DFT results

According to MACE-MPA-0 (machine-learned potential), the Ba-In-Bi compound BaInBi [P6₃/mmc] has an average volume per atom of 38.6 Å³ per atom.
According to r2SCAN+SOC, the barium phosphide Ba₃P [P6₃/mcm] (pressure: 2 GPa) has a density of states within about 0.2 eV of the Fermi energy of 1.170 states/eV per atom.